First-principles data

Q: What does PET-OMat-S (machine-learned potential) give for Ge on the Sn site (Ge_Sn) (next to 2 Bi, 6 Sc and 4 Sn) in Sc2Sn3Bi in I41/amd (1 in 12)?
A: The substitution energy E_sub is 0.10 eV.

Task: estimate the r²SCAN result for ordered MnSi0.25Ge0.75 in R3 (remark: doubtful).
Answer: volume 13.1 Å³ per atom

Q: What does HISS give for InGaSeTe in P3m1?
A: The computed minimum direct band gap is 0.941 eV.

Q: What does HISS give for the (11-20) surface of La2NiTiO6 in R-3 (5.6 Å film) (remark: not the ground state)?
A: The ionization potential (IP) is 6.47 eV.

Task: estimate the vdW-DF result for Zr2PbC MAX phase (11-20) (6.7 Å film) (remark: doubtful: it includes the strain energy of another functional's geometry).
Answer: γ_surf 1.76 J m⁻²

Q: What does SevenNet-0 (machine-learned potential) give for ordered Al0.5In1.5O3 in Imm2 (remark: doubtful: the cell and its end members may not have kept one structure)?
A: The mixing energy relative to Al2O3 and In2O3 in the P63/mmc structure is 139.5 meV per atom.

Task: estimate the GGA-PBEsol result for a neutral F interstitial (F_i) in Ag3TiF7 in R3m (33-atom cell).
Answer: computed largest gap near E_F 1.267 eV and computed energy gap between occupied and unoccupied states 0.000 eV

Q: What does OFR2 give for Mo2Ge3 in C2/m?
A: The N(E) within ~0.4 eV of E_F is 0.563 states/eV per atom.

Q: What does r²SCAN give for Rb2Na2Mg3CdBi4 in Fmm2?
A: The computed band-gap energy is 0.41 eV.

Q: What does LDA give for PtNi3CuAl3 in P4mm?
A: The N(E) within ~0.4 eV of E_F is 0.416 states/eV per atom.

Q: What does GGA-PBEsol give for O on the N site (O_N) (site 3 of 3) in Ga2NAs in Pm (1 in 6)?
A: The substitution energy E_sub is -2.58 eV.

Q: What does rev-vdW-DF2 give for PbTe2 (001) in Pnnm (7.1 Å film)?
A: The γ_surf is 0.36 J m⁻².

Task: estimate the r²SCAN result for Hf3PtAl3Ge2 in P-62m.
Answer: N(E) within ~0.2 eV of E_F 0.608 states/eV per atom

Task: estimate the HSE result for a neutral Ga vacancy defect (v_Ga) (next to 3 As and 1 P) in Ga3Al4P6As in R3m (56-atom cell, from the pure elements) (remark: doubtful: it includes the strain energy of another functional's geometry).
Answer: defect formation energy 4.18 eV

Q: What does vdW-DF3-opt2 give for Zr4CoIrPt2Cu4Al4 in I-42m?
A: The N(E) within ~0.4 eV of E_F is 0.543 states/eV per atom.

Task: estimate the SevenNet-0 (machine-learned potential) result for CaMgSc2Zn4 in R-3m.
Answer: elastic stiffness constant C44 19.50 GPa, Poisson's ratio (Voigt–Reuss–Hill average) 0.351, longitudinal acoustic velocity (polycrystalline average) 4.462 km/s, v_t (polycrystal) 2.138 km/s and Debye temperature (elastic) 264.0 K

Task: estimate the r²SCAN result for a neutral Ni vacancy (next to 3 Ga, 4 Ni, 3 Sc and 1 Ti) in ScTiNi4Ga2 in P-6m2 (32-atom cell, from the pure elements).
Answer: defect formation energy 1.25 eV

Task: estimate the r²SCAN result for KTlSe2 (101) in I4/mcm (13.2 Å film).
Answer: γ_surf 0.36 J m⁻²

Task: estimate the r²SCAN result for a neutral Nb interstitial in NiNbGe2 in P4/nmm (32-atom cell) (remark: doubtful).
Answer: total spin moment m_s of the cell 1.754 μ_B

Q: What does HSE give for AuSnAs in C2 (remark: doubtful: it includes the strain energy of another functional's geometry)?
A: The formation energy is -0.10 eV atom⁻¹.

Q: What does r²SCAN give for In2Al3P4Sb (010) in Cm (8.2 Å film)?
A: The electron affinity (EA) is 4.05 eV.

Q: What does r²SCAN give for a neutral La vacancy in LaAg6Al2 in P4/mmm (36-atom cell)?
A: The average displacement of first-nearest-neighbor atoms away from the defect site is -0.020 angstrom and the maximum atomic displacement in the host lattice is 0.104 angstrom.

Q: What does PET-MAD-S 1.6 (machine-learned potential) give for W on the Zr site (W_Zr) in ZrNi4P2 in P42/mnm (1 in 4)?
A: The substitution energy E_sub is 3.31 eV.

Q: What does optB88-vdW give for a neutral Al-on-Y antisite defect (Al_Y) in Y3RhAl3Sn2 in P31m (27-atom cell, from the pure elements) (remark: doubtful: it includes the strain energy of another functional's geometry)?
A: The defect formation energy is 2.12 eV.